r²SCAN predicts that substitutional Ga on Si site 2 (1 Ti and 4 Si neighbors) in layer 2 of the a-Ti0.50Si0.50/Si interface (sample 7) has a volume change on adding the dopant of -1.24 Å³, a residual energy following removal of the dopant impurity of 0.0011 eV and an absolute residual ΔV after dopant removal of 0.18 Å³.

r2SCAN (VASP, relaxed) gives the C dopant occupying Si site 11 in the amorphous Ti0.50Si0.50 contact film on Si (wide sample 5, neighboring atoms: 4 Ti and 3 Si) a bulk-to-site segregation energy of -0.851 eV, a shift in the Schottky barrier for electrons of 0.0542 eV and a volume change on adding the dopant of -1.18 Å³.

HSE06 (our DFT code) gives oxygen on a monolayer of V on Tc on V(110) an oxygen adsorption energy (θ = 1/4 ML) of -5.62 eV, a differential adsorption energy of oxygen on going from 1/4 to 1/2 monolayer of -4.63 eV and a change in work function at a coverage of 1/4 monolayer of -0.19 eV.

a tunnelling model on r2SCAN (VASP, relaxed) gives P for Si in plane 4 (site 2, with 3 Ge and 1 Si as neighbours) at a contact of amorphous Ti0.50(Si,Ge)0.50 on Si0.5Ge0.5, sample 4 a log10 of the specific contact resistivity in Ω·cm² of -9.40.

r2SCAN (our DFT code, relaxing) predicts that a (10-11) GB in Ru modeled in a cell enlarged by a factor of 2 with S substituting for Ru at both the large- and small-Voronoi-volume sites has a mean segregation energy ΔE_seg per point defect of -1.05 eV, a boundary energy γ of -0.695 J m⁻², an excess volume Vex of 1.24 Å and a specific grain boundary resistance of 1.029 fΩ m².

r2SCAN (our DFT code, relaxing) gives a Σ5(310) W GB with B_i at site 1 a mean segregation energy ΔE_seg per point defect of -4.56 eV, a boundary energy γ of -2.19 J m⁻², an excess volume Vex of 0.448 Å and a specific grain boundary resistance of 2.323 fΩ m².

PET-MAD (a learned potential) predicts that a Σ9(114) grain boundary in Cu with S in hole 2 and its roomy atom taken out and its tight atom taken out has a mean segregation energy ΔE_seg per point defect of -0.653 eV and an excess volume Vex of 0.808 Å.

HSE06 + SOC predicts that substitutional Sn on Si site 2 (3 Ti and 3 Si neighbors) in layer 1 of the a-Ti0.50Si0.50/Si interface (sample 23) has a bulk-to-site segregation energy of -0.124 eV and a shift in the Schottky barrier for electrons of 0.083 eV.

r2SCAN (VASP, relaxed, spin orbit: False) gives substitutional In on Si site 1 (2 Ti and 3 Si neighbors) in layer 1 of the a-Ti0.50Si0.50/Si interface (sample 15) a bulk-to-site segregation energy of -1.15 eV, a shift in the Schottky barrier for electrons of -0.0904 eV and a volume change on adding the dopant of 4.06 Å³.

HSE06 + SOC gives Sb substituting for Si on the film side of the interface between Si and amorphous Ti0.50Si0.50 (sample 10, site 1, coordinated by 1 Ti and 3 Si) a bulk-to-site segregation energy of -0.733 eV and a shift in the Schottky barrier for electrons of -0.139 eV.

PET-MAD (a learned potential) gives a Σ3(111) twin boundary in molybdenum with oxygen atoms occupying interstitial positions 1 and 3 a mean segregation energy ΔE_seg per point defect of -2.34 eV and an excess volume Vex of 0.934 Å.

a tunnelling model on HSE06 + SOC gives Sb in a void of the film (site 3, with 4 Ti, 3 Ge and 3 Si as neighbours) at a contact of amorphous Ti0.50(Si,Ge)0.50 on Si0.5Ge0.5, sample 17 a log10 of the specific contact resistivity in Ω·cm² of -8.81.

the mean of r2SCAN and BEEF-vdW gives O2 on bare Zn_ML/Ru(0001) (ε = -4.5%) an O2 dissociation barrier height of 0.064 eV, an E_ads(O2, dissociative) of -3.22 eV and a work function prior to adsorption of O2 of 4.70 eV.

the mean of r2SCAN and BEEF-vdW gives oxygen adsorbed on a single atomic layer of palladium on ruthenium (0001) an oxygen adsorption energy (θ = 1/4 ML) of -0.74 eV, a differential adsorption energy of oxygen on going from 1/4 to 1/2 monolayer of -0.12 eV, an energy of adsorption of additional oxygen from 1/2 up to 1 monolayer coverage of 1.15 eV, a change in work function at a coverage of 1/4 monolayer of 0.97 eV, a vertical vibrational frequency of oxygen at a coverage of 1/4 monolayer of 458 cm-1 and a swap energy of the two topmost layers of the oxygen-covered surface of -0.12 eV/atom.

PET-MAD (a learned potential) gives oxygen on a -1% strained aluminum (111) surface with a layer of iridium just beneath the top atomic layer an oxygen adsorption energy (θ = 1/4 ML) of -5.14 eV, a differential adsorption energy of oxygen on going from 1/4 to 1/2 monolayer of -5.66 eV, an energy of adsorption of additional oxygen from 1/2 up to 1 monolayer coverage of -6.45 eV and a vertical vibrational frequency of oxygen at a coverage of 1/4 monolayer of 397 cm-1.

PET-MAD (a learned potential, unrelaxed) gives In for Ge in the film (site 1, with 5 Ti and 1 Ge as neighbours) at a contact of amorphous Ti0.50(Si,Ge)0.50 on Si0.5Ge0.5, sample 13 a bulk-to-site segregation energy of 0.0863 eV.